Calculated properties

Formula; Space group; Method; Result
Zn2Rh4NiTi; P4/mmm; r²SCAN; absorptive part ε2 of the interband dielectric function averaged from 800 to 2500 nm 44
SnRuCoTi; F-43m; r²SCAN; "perceptual lightness L* 77; CIE a* -3; color parameter b* -5; chroma (C*ab) 6"
YC2; C2/m; r²SCAN; bulk modulus B0 120 GPa
AlIn2Ti3; P4/mmm; r²SCAN; "3p orbital population per Al atom (occupied states) 2.4; occupied Al 3p band center relative to the Fermi level -2.89 eV"
PuTh2Ba3N6; C2/m; r²SCAN; average volume per atom 19 Å3/atom
Ni4Zr2HfSb4; I-42m; r²SCAN; "hole effective mass mh* in the (001) plane 0.58 m0; mh* along c 3.6 m0"
Zn2In3Ga9; Immm; r²SCAN; DOS at EF 0.32 per eV per atom
C13H18BrNO2; P-1; r2SCAN+rVV10; "band gap pressure coefficient -115 meV/GPa; calculated band-gap deformation potential dE_g/d ln V 1.38 eV; calculated aV (lowest direct gap) 1.04 eV; modulus of hydrostatic compression 12.0 GPa"
Ru5WZr2B2; P4/mbm; r²SCAN; "Ru–B nearest-neighbor distance 2.22 angstrom; W–Ru nearest-neighbor distance 2.64 angstrom; Zr–B nearest-neighbor distance 2.72 angstrom"
In2Au2Y; Pmmn; r²SCAN; "Au–In nearest-neighbor distance 2.81 angstrom; Y–Au nearest-neighbor distance 2.91 angstrom"
CaGeO3; C2/c; r2SCAN shifted to the HSE06 gap; "nb(589 nm) 1.70; refractive index n along [100] at λ = 589 nm 1.70; RI (λ = 589 nm, ⊥ ab plane) 1.80"
AuAg4Mg; C2/m; r²SCAN; "R(450 nm) 66 %; R(550 nm) 86 %; R(633 nm) 91 %; R(650 nm) 91 %"
ZnRu4Si3; P4/mmm; r²SCAN; "mean Bader basin volume V_Bader of Ru 15.3 Å3; mean Bader basin volume V_Bader of Zn 9.5 Å3; mean Bader basin volume V_Bader of Si 9.8 Å3"
CoGa2TiO6; R3; r2SCAN+U shifted to the HSE06 gap; "zero-frequency electronic refractive index 2.13; high-frequency dielectric constant ε∞ 4.53; n(589 nm) 2.19; Δn(λ → ∞) 0.061; Δn(589 nm) 0.067; Abbe value 23"
AlPd6Ba2As; R-3m; r²SCAN; "EFG tensor eigenvalue Vzz for Ba -5.15 ×10²¹ V/m²; asymmetry parameter of the electric field gradient at Ba 0.00; unsigned quadrupole coupling constant (QCC) of Ba 29.4 MHz; highest nuclear quadrupole resonance frequency of barium 14.7 MHz; EFG tensor eigenvalue Vzz for Al -5.64 ×10²¹ V/m²; asymmetry parameter of the electric field gradient at Al 0.00"
RhMg3Sr; Pm-3m; r²SCAN; "interband part of Im ε(ω) at a photon energy of 0.5 eV 14; interband part of Im ε(ω) at a photon energy of 0.75 eV 7.9; interband part of Im ε(ω) at a photon energy of 1 eV 4.1; interband part of Im ε(ω) at a photon energy of 1.25 eV 3.9; interband part of Im ε(ω) at a photon energy of 1.5 eV 9.7; interband part of Im ε(ω) at a photon energy of 2 eV 12"